With r²SCAN, we obtain for the Va_S[0] defect (site 1 of 2) in ordered GeS0.4Se0.4Te0.2 (space group R3m) (supercell size: 40 atoms, reference: pure elements) an E_f of 2.5 eV.
Calculations on the Va_Al[0] defect (9-fold site) in La2Zn2Al3 (space group P21/m) (supercell size: 28 atoms, reference: pure elements) with r²SCAN+SOC yield an E_f of 1.5 eV.